## Sr<sub>2</sub>Ru<sub>3</sub>PdAs<sub>4</sub> in C222, #21
DFT-r2SCAN results
density ρ: 7.25 g/cm3
cohesive energy of the solid: 4.58 eV atom⁻¹
Fermi-level density of states: 0.398 per eV per atom

## Gd2BeO4 in Pnma
DFT-r2SCAN results
density ρ: 6.82 g/cm3
E<sub>compound</sub> − E<sub>competing</sub> phases: 28 meV/atom
cohesive energy of the solid: 6.80 eV atom⁻¹

## Sc4Fe2Si3B in Cm
DFT-r2SCAN results
density ρ: 4.12 g/cm3
cohesive energy of the solid: 5.16 eV atom⁻¹
Fermi-level density of states: 0.30 per eV per atom

## Cs<sub>2</sub>Mn<sub>3</sub>S<sub>4</sub> in Ibam, #72
DFT-r2SCAN results
density ρ: 3.89 g/cm3
E<sub>compound</sub> − E<sub>competing</sub> phases: -87 meV/atom
cohesive energy of the solid: 3.87 eV atom⁻¹
experiment: density = 3.86 g/cm³ (orthorhombic, single crystal, X-ray)

## BaFe<sub>2</sub>As<sub>2</sub> in I4/mmm, #139
r²SCAN+rVV10 results
density ρ: 6.27 g/cm3
E<sub>compound</sub> − E<sub>competing</sub> phases: -83 meV/atom
cohesive energy of the solid: 4.33 eV atom⁻¹
Fermi-level density of states: 0.10 per eV per atom

## PdAu in Pm-3m, #221
DFT-r2SCAN results
density ρ: 15.48 g/cm3
E<sub>compound</sub> − E<sub>competing</sub> phases: -11 meV/atom
cohesive energy of the solid: 3.85 eV atom⁻¹
Fermi-level density of states: 0.62 per eV per atom

## PdSeS in P2<sub>1</sub>/c, #14
vdW-DF3-opt2 results
density ρ: 5.92 g/cm3
E<sub>compound</sub> − E<sub>competing</sub> phases: 37 meV/atom

## Sr<sub>2</sub>MnFeO<sub>5</sub> in Ima2, #46
r²SCAN+U results
density ρ: 5.04 g/cm3
E<sub>compound</sub> − E<sub>competing</sub> phases: -1 meV/atom

## BeAuF<sub>4</sub> in I4/mcm, #140
r²SCAN+rVV10 results
density ρ: 5.67 g/cm3
E<sub>compound</sub> − E<sub>competing</sub> phases: 188 meV/atom
cohesive energy of the solid: 3.97 eV atom⁻¹

## Tl<sub>2</sub>AgSbSe<sub>4</sub> in I-42m, #121
DFT-r2SCAN results
density ρ: 6.90 g/cm3
E<sub>compound</sub> − E<sub>competing</sub> phases: 19 meV/atom
cohesive energy of the solid: 2.77 eV atom⁻¹

## elpasolite-type Rb2NaAlF6 in Fm-3m
DFT-PBE results
density ρ: 3.68 g/cm3
E<sub>compound</sub> − E<sub>competing</sub> phases: -33 meV/atom
cohesive energy of the solid: 4.46 eV atom⁻¹

## PbU<sub>2</sub>O<sub>4</sub>Br<sub>4</sub> in C2/m, #12
r²SCAN+rVV10 results
density ρ: 6.42 g/cm3
E<sub>compound</sub> − E<sub>competing</sub> phases: 19 meV/atom
cohesive energy of the solid: 5.36 eV atom⁻¹

## PbCeBr<sub>6</sub> in P-31c, #163
r²SCAN+rVV10 results
density ρ: 4.94 g/cm3
E<sub>compound</sub> − E<sub>competing</sub> phases: 29 meV/atom
cohesive energy of the solid: 3.51 eV atom⁻¹

## RuIr<sub>2</sub>B<sub>2</sub> in R3m, #160
DFT-r2SCAN results
density ρ: 15.08 g/cm3
cohesive energy of the solid: 6.81 eV atom⁻¹
Fermi-level density of states: 0.56 per eV per atom

## MnBO3 in R-3
r²SCAN+U+rVV10 results
density ρ: 4.16 g/cm3
E<sub>compound</sub> − E<sub>competing</sub> phases: 14 meV/atom

## V<sub>2</sub>ClF<sub>5</sub> in C2/m, #12
r²SCAN+rVV10 results
density ρ: 3.21 g/cm3
cohesive energy of the solid: 4.93 eV atom⁻¹